{"compound": "TiSSe", "space_group": "P21/m", "method": "LDA", "theoretical band gap E_g [eV]": 0.0}
{"compound": "TiMo3S6Se2", "system": "sheet, +2% biaxial strain in its plane", "method": "HSE06", "remark": "doubtful: the step to a band edge, which was taken from another method's bands, may not hold here", "theoretical band gap E_g [eV]": 0.4}
{"compound": "TlScZr2O6", "space_group": "Amm2", "method": "GGA-PBEsol", "theoretical band gap E_g [eV]": 3.3}
{"compound": "Co2MoVAs4", "space_group": "P-6m2", "system": "at the lattice parameters of Co2MoVP4", "method": "PW91", "theoretical band gap E_g [eV]": 0.0}
{"compound": "ZrWO5", "space_group": "Pm", "system": "+2% biaxial strain in the (001) plane", "method": "GW (G0W0 from PBE)", "theoretical band gap E_g [eV]": 2.0}
{"compound": "Al2B2N2AsP", "space_group": "P-6m2", "method": "PBE+D3(BJ)", "theoretical band gap E_g [eV]": 0.0}
{"compound": "LiCuPbN2", "space_group": "P-4m2", "system": "at 4 GPa", "method": "LDA", "theoretical band gap E_g [eV]": 0.0}
{"compound": "SiSSe", "space_group": "P3m1", "method": "GW (G0W0 from PBE)", "theoretical band gap E_g [eV]": 1.4}
{"compound": "LaYAl2O6", "space_group": "I-42m", "system": "-4.5% uniaxial strain along [001]", "method": "r²SCAN", "theoretical band gap E_g [eV]": 4.4}
{"compound": "Ru5Ir", "space_group": "R32", "system": "-3% strain along [11-20], no Poisson relaxation", "method": "GGA-PBEsol", "theoretical band gap E_g [eV]": 0.0}
{"compound": "CdHgSeTe", "space_group": "I-4m2", "method": "PBEsol+D3(BJ)", "theoretical band gap E_g [eV]": 0.0}
{"compound": "InGa2P3", "space_group": "Imm2", "system": "external pressure of 4 GPa", "method": "HSE06@PBE", "theoretical band gap E_g [eV]": 2.1}